Relaxed structures from a DFT study of an extra F atom in amorphous Ta4N5

They can include metastable forms, forms that only their symmetry keeps from distorting, and reference structures, such as a clean host or a free molecule. Many lattices were held, and may come from another functional. Learned potentials proposed many of the starting structures, and made any amorphous part.

A cell of the glass with one added F atom (1 F, 65 N and 52 Ta atoms), relaxed in r2SCAN:
118
Lattice="11.1636 0.2478 0.2012 0.2435 11.2191 0.0495 0.196 0.0477 11.1104" pbc="T T T"
N 1.584 8.77 0.112
Ta 1.375 3.386 0.243
N 5.838 4.254 0.23
Ta 11.329 10.557 0.305
N 0.325 1.295 0.412
N 5.306 6.856 0.621
N 7.876 9.654 0.556
N 3.072 4.624 0.665
N 5.838 1.365 0.791
Ta 3.604 8.401 0.798
Ta 4.443 2.881 0.923
N 0.344 5.174 1.037
Ta 7.13 5.62 1.095
N 10.329 8.807 1.19
N 3.684 10.707 1.451
N 2.342 6.962 1.635
Ta 6.43 8.326 1.595
Ta 1.964 0.918 1.729
N 8.978 4.826 1.69
N 8.053 0.75 2.079
N 0.854 10.539 2.077
N 1.519 3.001 2.215
Ta 0.988 8.381 2.17
Ta 10.185 1.013 2.331
Ta 10.069 6.71 2.342
Ta 8.94 9.833 2.331
Ta 1.917 5.221 2.511
N 4.546 8.369 2.656
Ta 6.323 1.557 2.81
N 4.206 2.55 2.767
N 6.696 6.479 2.822
N 6.752 3.553 3.253
N 7.104 9.313 3.301
Ta 3.863 10.132 3.37
N 5.077 0.253 3.646
N 9.874 2.598 3.644
Ta 8.623 4.091 3.563
N 9.742 8.299 3.571
N 3.563 5.639 3.723
Ta 0.721 2.576 3.958
N 10.054 10.975 3.979
Ta 5.59 5.068 4.134
N 2.24 8.792 4.122
Ta 1.193 10.769 4.139
N 0.847 4.707 4.2
Ta 7.834 7.443 4.194
N 9.22 5.857 4.35
N 7.328 1.095 4.634
Ta 3.934 1.771 4.639
Ta 3.87 7.562 4.586
Ta 6.676 10.417 4.918
Ta 9.999 9.432 5.25
N 3.065 11.246 5.191
N 4.902 9.249 5.327
N 0.123 0.977 5.357
Ta 9.149 1.324 5.352
N 2.188 2.708 5.359
N 5.945 6.582 5.394
Ta 6.441 2.825 5.529
Ta 2.688 4.745 5.459
N 4.556 3.841 5.58
N 8.567 3.38 5.788
Ta 10.761 5.892 5.793
N 11.201 7.712 5.87
N 8.037 8.772 5.878
Ta 7.779 5.428 6.091
N 3.011 6.869 6.225
Ta 1.6 8.562 6.228
N 4.954 1.392 6.438
Ta 1.705 1.138 6.659
Ta 6.177 8.147 6.651
N 1.076 5.008 6.864
Ta 4.215 10.662 6.923
N 6.367 10.353 7.104
N 9.397 6.301 7.304
N 10.617 9.657 7.27
N 1.957 10.3 7.35
N 8.58 0.909 7.438
Ta 8.498 10.058 7.431
Ta 4.261 3.332 7.612
Ta 8.708 2.968 7.81
F 4.061 8.736 7.788
Ta 6.415 1.095 7.903
N 7.288 4.645 8.012
N 2.622 2.329 8.115
Ta 2.688 5.895 8.054
N 1.457 7.71 8.152
Ta 10.57 7.773 8.175
N 0.316 1.512 8.293
Ta 0.937 3.613 8.333
Ta 7.874 6.566 8.643
N 6.299 7.734 8.623
Ta 11.102 11.057 8.565
N 4.423 4.983 8.726
N 10.085 3.991 9.046
N 8.834 8.594 9.013
N 5.317 2.331 9.121
N 3.803 10.905 9.15
Ta 2.361 9.262 9.255
Ta 6.711 3.585 9.575
Ta 1.963 1.087 9.697
N 1.504 4.899 9.695
N 6.846 11.232 9.733
Ta 6.93 9.232 9.877
N 3.353 7.291 9.987
N 8.25 2.443 10.093
N 10.848 7.056 10.134
N 9.963 11.279 10.168
Ta 10.294 2.229 10.257
N 8.354 5.934 10.476
Ta 4.497 5.732 10.633
Ta 4.855 11.355 10.842
Ta 10.272 5.178 10.861
Ta 1.563 6.652 10.91
N 3.222 1.882 11.11
Ta 9.158 7.916 11.057
Ta 8.009 0.598 11.202
N 5.472 9.398 11.181
